First-principles data

## non-crystalline Ga-Zn oxide of metal composition Ga:Zn = 2:1, O atom (bonded to 3 Ga and 1 Zn; 3.14 Å from the defect) at an O vacancy holding one H (charge -1; as H on metal; the missing O was bonded to 3 Ga; nearest metals Ga at 1.2 Å, Ga at 1.8 Å, Ga at 2.8 Å, Ga at 2.9 Å and Zn at 3.5 Å)
HSE06 on r²SCAN geometries results
remark: such values missed their lab check; a learned potential made the glass; metals trap two of the electrons; the sign means little, as η is near 1
quadrupole coupling C_Q of ¹⁷O: 2.99 MHz

## non-crystalline In-Ga oxide of metal composition In:Ga = 1:2, O atom (bonded to 2 In and 2 Ga at 1.90 to 2.49 Å), quenched sample no. 6, free of defects
r²SCAN with semicore states results
remark: such values missed their lab check; a learned potential made the glass
quadrupole coupling C_Q of ¹⁷O: -3.45 MHz

## amorphous multicomponent oxide with In, Ga and Zn cations in a mole ratio of 2:3:1, O atom (bonded to 2 Ga and 1 Zn at 1.85 to 1.98 Å), quenched sample no. 4, free of defects
LAK on r²SCAN geometries results
remark: such values missed their lab check; a learned potential made the glass
quadrupole coupling C_Q of ¹⁷O: 5.29 MHz

## amorphous multicomponent oxide with In, Ga and Zn cations in a mole ratio of 1:3:2, O atom (bonded to 1 Ga and 2 Zn; 3.02 Å from the defect) at an O vacancy holding one H (charge +1; as H on metal; the missing O was bonded to 2 Ga and 1 Zn; nearest metals Ga at 1.8 Å, Ga at 1.9 Å, Zn at 2.2 Å, Ga at 2.9 Å and Zn at 3.4 Å)
HSE06 on r²SCAN geometries results
remark: such values missed their lab check; a learned potential made the glass
quadrupole coupling C_Q of ¹⁷O: 4.94 MHz

## amorphous In-Ga oxide (In:Ga = 1:1), O atom (bonded to 3 Ga; 3.40 Å from the defect) at interstitial H (charge +1; as a hydroxyl; nearest metals Ga at 2.4 Å, Ga at 2.7 Å, In at 2.8 Å, In at 2.8 Å and In at 2.8 Å)
HSE06 on r²SCAN geometries results
remark: such values missed their lab check; a learned potential made the glass
quadrupole coupling C_Q of ¹⁷O: 6.23 MHz

## amorphous In-Ga-Zn oxide (In:Ga:Zn = 2:1:3), O atom (bonded to 1 In, 1 Ga and 2 Zn; 3.60 Å from the defect) at an O vacancy (charge +2; the missing O was bonded to 1 In, 1 Ga and 2 Zn; nearest metals Zn at 2.1 Å, Zn at 2.3 Å, In at 2.4 Å, Ga at 2.4 Å and Zn at 3.3 Å)
LAK on r²SCAN geometries results
remark: such values missed their lab check; a learned potential made the glass; the sign means little, as η is near 1
quadrupole coupling C_Q of ¹⁷O: -1.67 MHz

## non-crystalline In-Ga oxide of metal composition In:Ga = 1:5, O atom (bonded to 3 Ga; 2.30 Å from the defect) at interstitial H (charge -1; as H on metal; nearest metals Ga at 1.7 Å, Ga at 1.8 Å, Ga at 2.7 Å, Ga at 3.2 Å and Ga at 3.2 Å)
HSE06 on r²SCAN geometries results
remark: such values missed their lab check; a learned potential made the glass; usually not the lowest form at this charge
quadrupole coupling C_Q of ¹⁷O: 5.80 MHz

## amorphous In-Zn oxide (In:Zn = 2:1), O atom (bonded to 3 In; to 3 In and 1 Zn without the defect; 2.61 Å from the defect) at an O vacancy holding two H (charge +2; as one H on metal and a hydroxyl; the missing O was bonded to 4 In; nearest metals In at 2.1 Å, In at 2.3 Å, In at 2.3 Å, In at 2.7 Å and Zn at 3.7 Å)
LAK on r²SCAN geometries results
remark: such values missed their lab check; a learned potential made the glass
quadrupole coupling C_Q of ¹⁷O: 4.35 MHz